Calculated properties

We ran PET-MAD-S 1.6 (machine-learned potential) on Ca2AlNS2 (space group Cmc21) and found that its ΔEf is -1.89 eV atom⁻¹.
We ran GGA-PBEsol on MnPtS2 (space group R-3m) and found that its ΔEf is -0.47 eV atom⁻¹.
We ran HSE on Au5Pd2Zn (space group I4/mmm) (remark: doubtful: it includes the strain energy of another functional's geometry) and found that its ΔEf is -0.17 eV atom⁻¹.
When SmZn2Ge2 (space group I4/mmm) is calculated with r²SCAN, the ΔEf is -0.47 eV atom⁻¹.